crystal	symmetry	case	functional	remark	result
Mg2Ge2AsP3	C2	-	DFT-LDA	-	ΔHf -0.3 eV atom⁻¹
YAg2Al	Fm-3m	-	DFT (PBEsol)	-	electron-phonon resistivity at 300 K 28 μΩ·cm
trigonal Zr3C2N	P-3m1	-	DFT (PBEsol)	-	electron-phonon resistivity at 300 K 12 μΩ·cm
tetragonal HfTiAg2	P4mm	-	DFT (PBEsol)	-	electron-phonon resistivity at 300 K 16 μΩ·cm
orthorhombic RbNa2H3	Immm	-	PET-MAD-S 1.6 (machine-learned potential)	-	bulk modulus 17 GPa
wolframite-type ZnWO4	-	+1.2% [001] uniaxial strain	HSE06 hybrid DFT	-	calculated bandgap 4.4 eV
tetragonal LiBaTlSb2	I-4m2	-	LAK	-	calculated bandgap 0.0 eV
triclinic Fe4AsP3Te4	P1	-	HSE06 hybrid DFT	-	ΔHf -0.1 eV atom⁻¹
trigonal Cd5HgS6	P31m	-	r2SCAN meta-GGA	without LO-TO splitting	highest Γ-point phonon frequency 294 1/cm
C15 TaV2	Fd-3m	under biaxial strain of -0.8% in the (111) plane	HSE06 hybrid DFT	without LO-TO splitting	highest Γ-point phonon frequency 328 1/cm
tetragonal BaMgAg	P4/nmm	-	HSE06 hybrid DFT	-	electronic DOS in a window of about ±0.4 eV centered on the Fermi energy 0.680 states/eV per atom; highest Gamma-point phonon wavenumber of the calculated cell 189.7 1/cm
tetragonal SrPt2In2	I4/mmm	-	DFT-LDA	-	calculated bandgap 0.0 eV
hexagonal LiSrP	P-6m2	-	HSE06 hybrid DFT	-	calculated bandgap 1.4 eV
Nb3Pd	Pm-3n	on the lattice of V3Pd	HSE06 hybrid DFT	-	lowest zone-center optical phonon frequency (negative if imaginary) 90.82 1/cm
hexagonal WTiRh6	P-6m2	-	MACE-MPA-0 (machine-learned potential)	without LO-TO splitting	highest Γ-point phonon frequency 241 1/cm
trigonal Mg3ZnO4	P3m1	-	r2SCAN meta-GGA	-	calculated bandgap 2.7 eV